Si46N32C26H28 model of a-SiCN:H at 21 at% H, reaction Si-H + HCl → Si-Cl + H2 of one molecule with one Si-H bond, evaluated at one typical 1.5 Å bond, with the attacked Si centre forming one Si–H bond (1.50 Å) and three Si–C bonds (1.82, 1.84, 1.88 Å), and the displaced H linked to 1 Si by rev-vdW-DF2 on r²SCAN+rVV10 geometries (remark: not checked against measurements; the glass is a bond-switching model; other bonds change too; this glass's gap and easiest reactions may be those of defects) => energy of the molecular precursor state relative to the gas-phase molecule plus the empty glass 0.65 eV
hydrogenated amorphous silicon carbide (SiC:H) with 42% H (modelled as Si40C44H60), reaction Si-CH3 + HBr → Si-Br + CH4 of one molecule with one Si-CH3 bond, at one 1.88 Å bond picked for a low transition state, with the attacked Si bonded to 4 C, and the leaving C to 3 H and 1 Si at angles of 106°, 108° and 120° to the bond by rev-vdW-DF2 on r²SCAN+rVV10 geometries (remark: not checked against measurements; the glass is a bond-switching model) => energy of the molecular precursor state relative to the gas-phase molecule plus the empty glass 0.63 eV
hydrogenated amorphous silicon (a-Si:H) containing 10% hydrogen (H12Si108 supercell), reaction Si-H + CH3OH → Si-OCH3 + H2 of one molecule with one Si-H bond, one bond (d = 1.49 Å) picked for its low-lying product, attacked Si with 1 H and 3 Si neighbours, leaving H with 1 Si neighbours by r²SCAN on r²SCAN+rVV10 geometries (remark: not checked against measurements; a learned potential made the glass; some cells of the glass have a lower form) => energy of the molecular precursor state relative to the gas-phase molecule plus the empty glass 0.19 eV
amorphous GeSe network, reaction Ge-Se + NH3 → Ge-NH2 + H-Se of one molecule with one Ge-Se bond, for a single 2.43 Å bond selected for its low transition-state energy, attacked Ge coordinated by 2 Se and 2 Ge, leaving Se by 2 Ge, Ge–Se–Ge angle 94° by r²SCAN+rVV10 (remark: not checked against measurements; a learned potential made the glass) => energy of the molecular precursor state relative to the gas-phase molecule plus the empty glass -0.35 eV
OSG (SiCOH) with one methyl group per three Si atoms (modeled as Si30C10O55H30), reaction Si-O + H2S → Si-SH + H-O of one molecule with one Si-O bond, scission of a representative 1.62 Å bond, with 4 O around the attacked silicon and 2 Si subtending 136° at the leaving oxygen by r²SCAN+rVV10 (remark: not checked against measurements; the glass is a bond-switching model) => energy of the molecular precursor state relative to the gas-phase molecule plus the empty glass -0.43 eV
amorphous Hf2Si2O5N2, reaction Hf-N + H2 → Hf-H + H-N of one molecule with one Hf-N bond, at one 2.05 Å bond picked for a low transition state, with the attacked Hf bonded to 4 O and 1 N, and the leaving N to 1 Si and 2 Hf at angles of 99° and 122° to the bond by r²SCAN+rVV10 (remark: not checked against measurements; a learned potential made the glass; the search is unsure in glasses with a metal) => energy of the molecular precursor state relative to the gas-phase molecule plus the empty glass 0.43 eV
amorphous HfSiO4, reaction Hf-O + H2S → Hf-SH + H-O of one molecule with one Hf-O bond, at one 2 Å bond picked for a low transition state, with the attacked Hf bonded to 6 O, and the leaving O to 1 Si and 1 Hf at an angle of 164° to the bond by r²SCAN+rVV10 (remark: not checked against measurements; a learned potential made the glass; other bonds change too; the search is unsure in glasses with a metal) => energy of the molecular precursor state relative to the gas-phase molecule plus the empty glass -1.07 eV
amorphous As2Se3 network, reaction Se-Se + HCl → Se-Cl + H-Se of one molecule with one Se-Se bond, bond length 2.33 Å at one typical site, Se under attack bonded to 1 Se and 1 As, leaving Se to 1 Se and 1 As, inclined 108° to the bond by PBE0-D3(BJ) on r²SCAN+rVV10 geometries (remark: not checked against measurements; a learned potential made the glass) => energy of the molecular precursor state relative to the gas-phase molecule plus the empty glass -0.38 eV
amorphous SiOCN with 11% H (modelled as Si40O40N18C10H14), reaction Si-C + H2S → Si-SH + H-C of one molecule with one Si-C bond, at one 1.88 Å bond picked as typical, with the attacked Si bonded to 2 O, 1 N and 1 C, and the leaving C to 2 H and 2 Si at angles of 106°, 106° and 129° to the bond by r²SCAN+rVV10 (remark: not checked against measurements; the glass is a bond-switching model) => energy of the molecular precursor state relative to the gas-phase molecule plus the empty glass 0.43 eV
amorphous GeSe2, reaction Se-Se + HCl → Se-Cl + H-Se of one molecule with one Se-Se bond, at one 2.35 Å bond picked as typical, with the attacked Se bonded to 1 Se and 1 Ge, and the leaving Se to 1 Se and 1 Ge at an angle of 99° to the bond by PBE0-D3(BJ) on r²SCAN+rVV10 geometries (remark: not checked against measurements; a learned potential made the glass) => energy of the molecular precursor state relative to the gas-phase molecule plus the empty glass -0.50 eV
amorphous SnO2, reaction Sn-O + CH3OH → Sn-OCH3 + H-O of one molecule with one Sn-O bond, at one 2.09 Å bond picked for a low product, with the attacked Sn bonded to 6 O, and the leaving O to 3 Sn at angles of 106° and 124° to the bond by r²SCAN+rVV10 (remark: not checked against measurements; a learned potential made the glass; other bonds change too; the search is unsure in glasses with a metal) => energy of the molecular precursor state relative to the gas-phase molecule plus the empty glass 0.44 eV
borophosphosilicate glass (Si28B6P4O75, B:P:Si = 3:2:14), reaction P-O + CH3OH → P-OCH3 + H-O of one molecule with one P-O bond, one representative bond, r = 1.57 Å, attacked atom P (neighbors O ×4), leaving atom O (neighbors P ×1, Si ×1, bond angle 123°) by rev-vdW-DF2 on r²SCAN+rVV10 geometries (remark: not checked against measurements; the glass is a bond-switching model) => energy of the molecular precursor state relative to the gas-phase molecule plus the empty glass -0.52 eV